Calculations on RuIrO<sub>4</sub>(110) (I4<sub>1</sub>md, #109) (film thickness 4.5 Å) with optPBE-vdW yield a vacuum work function of 6.0 eV.
With HSE06, we obtain for a Sn dopant on a Mg site in Mg<sub>2</sub>YPt<sub>9</sub> (P4/mmm, #123) (sublattice concentration 1/4) an electronic density of states near the Fermi level (within about 0.4 eV) of 0.556 states/eV per atom.
With HISS, we obtain for a neutral N-site vacancy (site 3 of 3) in Hf<sub>3</sub>Zr<sub>2</sub>C<sub>2</sub>N<sub>3</sub> (I4mm, #107) (50-atom simulation cell) an electronic density of states near the Fermi level (within about 0.4 eV) of 0.210 states/eV per atom.
With revTPSS, we obtain for Sc<sub>9</sub>ZrIn<sub>2</sub> (P4/mmm, #123) an electronic density of states near the Fermi level (within about 0.4 eV) of 1.357 states/eV per atom.